{"formula": "tetragonal (P42/nmc) Hf0.5Zr0.5O2 with Ba on 6.25% of the cation sites and Nb on 12.5% of the cation sites", "case": "stress-free, one quasi-random Hf13Zr13Nb4Ba2O64 cell", "xc": "HSE", "remark": "not checked against measurements; the tetragonal cell is distorted, and is tetragonal only on average", "calculated electronic band gap (counting any defect levels) [eV]": 4.7}
{"formula": "antipolar orthorhombic (Pbca) Hf0.5Zr0.5O2 doped with 12.5 cat.% Gd, charge-compensated by oxygen vacancies on 3.12% of the O sites", "case": "in-plane cell vectors of the polar phase's (001) plane scaled by 0% biaxial strain, own orientation of lowest energy, one special quasi-random Hf14Zr14Gd4O62 cell", "xc": "r2SCAN+rVV10", "remark": "not checked against measurements; 4f levels left out", "calculated electronic band gap (counting any defect levels) [eV]": 4.2}
{"formula": "zinc-blende-type ZnO alloyed with Li and Y at cation fractions of 8.33% and 8.33%, respectively", "case": "fully relaxed Zn40Li4Y4O48 supercell, one special quasi-random structure", "xc": "GGA-PBEsol", "remark": "the same calculation in HSE06 missed its lab check", "calculated electronic band gap (counting any defect levels) [eV]": 1.0}
{"formula": "bilayer of α-In2Se3-type Al2Se3 (fourfold side up) on α-In2Se3-type Al2Se3 (fourfold side down) in AbBcA CaBbC stacking", "case": "atomic planes listed from the bottom, A/B/C for anions and a/b/c for cations", "xc": "HSE06 on r2SCAN+rVV10 geometries", "remark": "not checked against measurements", "calculated electronic band gap [eV]": 2.3}
{"formula": "Ca-substituted wurtzite ZnO (8.33% cation-site substitution)", "case": "(0001) film with ε_xx = ε_yy = 0% in the film plane, one Zn44Ca4O48 SQS supercell, all dipoles reversed together via the layered hexagonal structure", "xc": "HSE06 on r2SCAN+rVV10 geometries", "calculated electronic band gap (at the transition state) [eV]": 3.1}
{"formula": "La-doped polar orthorhombic HfO2 (Pca2₁) with La on 6.25% of cation sites, compensating vacancies on 1.56% of O sites, and the dopants filling adjacent cation planes normal to b in turn", "case": "supercell of Hf30La2O63, σ_ij = 0 for all components", "xc": "LDA", "remark": "not checked against measurements", "calculated electronic band gap (counting any defect levels) [eV]": 3.5}
{"formula": "selenium-substituted monoclinic HfO2, space group P21/c, with Se on 1.56% of anion sites", "case": "supercell of Hf32O63Se, σ_ij = 0 for all components", "xc": "r²SCAN", "remark": "not checked against measurements", "calculated electronic band gap (counting any defect levels) [eV]": 3.5}
{"formula": "P-stacked heterobilayer of GaSe-structured AlSe over HfSe2 with the AbC BccB stacking sequence", "case": "bottom-up stacking notation, uppercase anions, strained into a commensurate 1×1 cell", "xc": "HSE06 on r2SCAN+rVV10 geometries", "remark": "not checked against measurements", "calculated electronic band gap [eV]": 1.3}
{"formula": "monoclinic ZrO2, space group P21/c, doped with calcium (6.25% of cation sites) and containing 3.12% compensating oxygen vacancies", "case": "in-plane cell vectors of the polar phase's (001) plane scaled by 0% biaxial strain, own orientation of lowest energy, one special quasi-random Zr30Ca2O62 cell", "xc": "HSE06 on r2SCAN+rVV10 geometries", "remark": "not checked against measurements", "calculated electronic band gap (counting any defect levels) [eV]": 5.0}
{"formula": "Hf0.75Zr0.25O2 in the tetragonal P42/nmc structure with Ba replacing 3.12% of the cations, charge-balanced by vacancies on 1.56% of the O sites", "case": "fully relaxed Hf23Zr8BaO63 supercell, one special quasi-random structure", "xc": "HSE06 on r2SCAN+rVV10 geometries", "remark": "not checked against measurements; the tetragonal cell is distorted, and is tetragonal only on average", "calculated electronic band gap (counting any defect levels) [eV]": 5.7}
{"formula": "polar orthorhombic Hf0.75Zr0.25O2 (space group 29) with cation-site Ba at 6.25% and compensating O vacancies on 3.12% of the O sublattice", "case": "fully relaxed Hf23Zr7Ba2O62 supercell, one special quasi-random structure", "xc": "HSE06 on r2SCAN+rVV10 geometries", "remark": "not checked against measurements", "calculated electronic band gap (counting any defect levels) [eV]": 5.3}
{"formula": "(Ba, Ta)-codoped t-Hf0.5Zr0.5O2 (P42/nmc) with dopants on 3.12% and 6.25% of cation sites, respectively", "case": "fully relaxed Zr15Hf14Ta2BaO64 supercell, one special quasi-random structure", "xc": "HSE", "remark": "not checked against measurements; the tetragonal cell is distorted, and is tetragonal only on average", "calculated electronic band gap (counting any defect levels) [eV]": 5.5}
{"formula": "GaN:Nd (25 cat%), layered hexagonal structure with the layers fixed flat", "case": "fully relaxed Ga36Nd12N48 supercell, one special quasi-random structure", "xc": "r2SCAN+rVV10", "remark": "the same calculation in HSE06 missed its lab check; 4f levels left out", "calculated electronic band gap (counting any defect levels) [eV]": 1.1}
{"formula": "3.12 cat.% Al + 3.12 cat.% Gd co-doped tetragonal Hf0.5Zr0.5O2 (P42/nmc) with compensating O vacancies on 1.56% of O sites", "case": "fully relaxed Hf15Zr15AlGdO63 supercell, one special quasi-random structure", "xc": "HSE", "remark": "not checked against measurements; the tetragonal cell is distorted, and is tetragonal only on average; 4f levels left out", "calculated electronic band gap (counting any defect levels) [eV]": 5.8}
{"formula": "Zn-Hf co-doped wurtzite AlN with 8.33% Zn and 8.33% Hf on the cation sites", "case": "(0001) film with ε_xx = ε_yy = -2% in the film plane, one Al40Zn4Hf4N48 SQS supercell, all dipoles reversed together via the layered hexagonal structure", "xc": "HSE06 on r2SCAN+rVV10 geometries", "calculated electronic band gap (at the transition state) [eV]": 3.3}
{"formula": "rs-AlN with 8.33 cation% Mg and 8.33 cation% Ge", "case": "fully relaxed Al40Mg4Ge4N48 supercell, one special quasi-random structure", "xc": "r²SCAN", "remark": "the same calculation in HSE06 missed its lab check", "calculated electronic band gap (counting any defect levels) [eV]": 3.4}
{"formula": "Mg/Mo co-substituted Pca2₁ HfO2 (Mg on 3.12% of cation sites, Mo on 3.12% of cation sites)", "case": "fully relaxed Hf30MgMoO64 supercell, one special quasi-random structure", "xc": "HSE06 on r2SCAN+rVV10 geometries", "remark": "not checked against measurements", "calculated electronic band gap (counting any defect levels) [eV]": 3.0}
{"formula": "perovskite BaTiO3:La,Ga (4 La_Ba + 4 Ga_Ti per 8 f.u.)", "case": "single special quasi-random cell, stress-free bulk, Cc", "xc": "HSE06 on r2SCAN+rVV10 geometries", "remark": "not checked against measurements", "calculated electronic band gap [eV]": 4.0}
{"formula": "B3-type ZnO:Hf with cation-site occupancies of 4.17% Hf and 4.17% compensating vacancies", "case": "fully relaxed Zn44Hf2O48 supercell, one special quasi-random structure", "xc": "LDA", "remark": "the same calculation in HSE06 missed its lab check", "calculated electronic band gap (counting any defect levels) [eV]": 0.6}
{"formula": "rock salt GaN with Mg on 8.33% of the cation sites and Ge on 8.33% of the cation sites", "case": "stress-free, one quasi-random Ga40Mg4Ge4N48 cell", "xc": "HSE06 on r2SCAN+rVV10 geometries", "remark": "this method missed its lab check", "calculated electronic band gap (counting any defect levels) [eV]": 2.0}
{"formula": "polar orthorhombic (Pca21) Hf0.5Zr0.5O2 with Al on 6.25% of the cation sites and H on 3.12% of the anion sites", "case": "fully relaxed Hf15Zr15Al2O62H2 supercell, one special quasi-random structure", "xc": "HSE06 on r2SCAN+rVV10 geometries", "remark": "not checked against measurements", "calculated electronic band gap (counting any defect levels) [eV]": 5.5}
{"formula": "a bilayer of ZrSSe (Se-Zr-S from the bottom) on GaSe in AbbA BaC stacking", "case": "sites lettered from the bottom, anions in capitals, strained to a common lattice", "xc": "rev-vdW-DF2", "remark": "not checked against measurements", "calculated electronic band gap [eV]": 0.6}
{"formula": "monoclinic HfO2 (P21/c) alloyed with Al and Ta at 6.25% and 6.25% of the metal sites, respectively", "case": "in-plane cell vectors of the polar phase's (001) plane scaled by +2% biaxial strain, own orientation of lowest energy, one special quasi-random Hf28Al2Ta2O64 cell", "xc": "r2SCAN+rVV10", "remark": "not checked against measurements", "calculated electronic band gap (counting any defect levels) [eV]": 4.1}
{"formula": "Ca-Ge co-doped wurtzite AlN with 25% Ca and 25% Ge on the cation sites", "case": "zero external stress, single Al24Ca12Ge12N48 SQS cell, lowest-lying free (unconstrained) switching path found, 48-f.u. cell", "xc": "HSE06 on r2SCAN+rVV10 geometries", "calculated electronic band gap (at the transition state) [eV]": 2.3}